{"formula": "Ga4SnBi2Te", "sg": "I-42m", "xc": "HSE06 hybrid DFT", "theoretical electronic band gap [eV]": 0.00}